DFT results

Q: What does DFT-LDA give for a two-dimensional crystal of Bi2 Sb2 Se1 Te5 (Pm) (2L) (remark: doubtful)?
A: The ionization potential (IP) is 5.3 eV.

Task: estimate the HSE03 result for a sheet of Sc2Ge2S5 (P-3m1) (2 layers).
Answer: ionization potential (IP) 6.2 eV

Q: What does DFT (PBE) give for the (11$\bar{2}$0) Cd2 Hg1 Se1 Te2 surface (P3m1) (6.7 Å slab)?
A: The ionization potential (IP) is 5.2 eV.

Task: estimate the DFT-LDA result for the (001) Al4 Ge1 O8 surface (C2/m) (15.2 Å slab).
Answer: ionization potential (IP) 6.9 eV

Task: estimate the DFT (PBEsol) result for the (010) surface of AlGa2As3 (Cmc21) (10.4 Å film).
Answer: ionization potential (IP) 5.1 eV

Q: What does PBE+U give for the (11$\bar{2}$0) Mg1 S1 Se1 Zn1 surface (P3m1) (10.1 Å slab)?
A: The ionization potential (IP) is 6.1 eV.

Task: estimate the DFT-LDA result for a two-dimensional crystal of Cd1 O4 Sn3 (Amm2) (1L nanosheet) (remark: doubtful).
Answer: ionization potential (IP) 5.5 eV

Q: What does HSE06@PBE give for the (010) Ge5 S2 Te3 surface (Cm) (8.0 Å slab)?
A: The ionization potential (IP) is 5.0 eV.